Computed values

formula	space group	system	method	remark	surface energy σ [J/m2]
IrNiSi	F-43m, cubic	(110) surface, thickness t = 11.5 Å	HSE06	doubtful: it includes the strain energy of another functional's geometry	2.2
double perovskite La2CoMnO6	P21/c, monoclinic	(010) surface, thickness t = 5.4 Å	PET-OMat-S (machine-learned potential)	-	0.8
InSn2	I4/mmm, tetragonal	(001) surface, thickness t = 14.7 Å	HSE06	doubtful: it includes the strain energy of another functional's geometry	0.4
Al5PSb4	I-4, tetragonal	(100) surface, thickness t = 14.2 Å	r²SCAN	doubtful: it includes the strain energy of another functional's geometry	1.1
La3In2Ga2	C2/m	(010) surface, 8.3 Å film	r²SCAN	-	1.0
YB	Cmcm, orthorhombic	(100) surface, thickness t = 8.8 Å	r²SCAN	-	1.7
LiYCu2P2	P-3m1	(10-10) surface, 3.4 Å film	r²SCAN	-	1.6
YMoN3	C2/c, monoclinic	(001) surface, thickness t = 11.5 Å	r²SCAN	-	1.6
FePd2Zn	P4/mmm, tetragonal	(110) surface, thickness t = 3.9 Å	PBEsol	-	1.8
RhCo5Ni	R3m	(11-20) surface, 6.3 Å film	PBEsol	-	2.7
Hf4AuGaN2	P-6m2, hexagonal	(11-20) surface, thickness t = 6.4 Å	PBEsol	-	2.1
Mg5La2Sc	I4/mmm, tetragonal	(100) surface, thickness t = 7.5 Å	PBEsol	doubtful: the cell's symmetry or starting geometry may have kept it from a lower structure	0.9
Ba2TiSe4	I4/mmm	(100) surface, 12.3 Å film	PBEsol	-	0.4
HfNb3C2N2	Cm	(010) surface, 4.6 Å film	HISS	doubtful: it includes the strain energy of another functional's geometry	3.2
Co3Al4	R-3m, rhombohedral	(0001) surface, thickness t = 6.4 Å	LDA	doubtful: it includes the strain energy of another functional's geometry	2.1
Ta4W	I4/m, tetragonal	(100) surface, thickness t = 7.3 Å	GAM	-	3.7
BaAu2GeTe4	I222, orthorhombic	(010) surface, thickness t = 7.9 Å	r²SCAN	-	0.2
Ta3WMo	C2/m, monoclinic	(010) surface, thickness t = 6.8 Å	SevenNet-0 (machine-learned potential)	-	2.8
Mg2Ir2Al	Immm, orthorhombic	(100) surface, thickness t = 7.8 Å	r²SCAN	-	1.9
YPt4Ge	Pmma, orthorhombic	(001) surface, thickness t = 20.5 Å	r²SCAN	-	1.0
Nb2Ni	I4/mcm, tetragonal	(100) surface, thickness t = 12.3 Å	HISS	doubtful: it includes the strain energy of another functional's geometry	2.7
tetragonal YNbO4	-	(001) surface, thickness t = 5.4 Å	LDA	doubtful: it includes the strain energy of another functional's geometry	1.1
VCo5	Cmmm, orthorhombic	(010) surface, thickness t = 10.5 Å	vdW-DF-cx	doubtful: it includes the strain energy of another functional's geometry	3.3
Sc3In2Se6	C2/m	(010) surface, 11.5 Å film	LDA	doubtful: it includes the strain energy of another functional's geometry	0.9
MgY2Ga2	P4/mbm, tetragonal	(100) surface, thickness t = 7.3 Å	LDA	doubtful: it includes the strain energy of another functional's geometry	1.5
MgZrSb	I4/mmm, tetragonal	(001) surface, thickness t = 22.1 Å	MS-B86bl	doubtful: it includes the strain energy of another functional's geometry	0.5
Sc4Pd2AuGa	R-3m, rhombohedral	(10-10) surface, thickness t = 5.4 Å	PBEsol	-	1.5
Fe2PdNi6	C2/m, monoclinic	(001) surface, thickness t = 7.1 Å	LDA	doubtful: it includes the strain energy of another functional's geometry	3.4
Cu4Zn5	I4/mmm	(110) surface, 11.2 Å film	SCAN+rVV10	doubtful: it includes the strain energy of another functional's geometry	1.5
HfZrMoIr	F-43m, cubic	(110) surface, thickness t = 6.9 Å	MACE-MPA-0 (machine-learned potential)	-	2.2
LaY4Se5	R-3m, rhombohedral	(11-20) surface, thickness t = 8.1 Å	r2SCAN+D3(BJ)	-	1.1
Ca2LaAg2Ge2	R-3m	(11-20) surface, 11.4 Å film	vdW-DF3-opt2	doubtful: it includes the strain energy of another functional's geometry	1.0